* WC-type MoC: r²SCAN electronic density of states near the Fermi level (within about 0.4 eV) 0.207 states/eV per atom